formula  symmetry  theory  m*_DOS (electrons) [mₑ]  effective density of states in the conduction band at room temperature [cm⁻³]  energy offset of the second conduction band from the first [eV]  valence-band hole effective mass [mₑ]  density of states effective mass of holes [mₑ]  N_v at room temperature [cm⁻³]
Ge2HgI4  R-3m, no. 166  r2SCAN+rVV10  0.38  5.8e+18  0.05  1.2  2.3  8.9e+19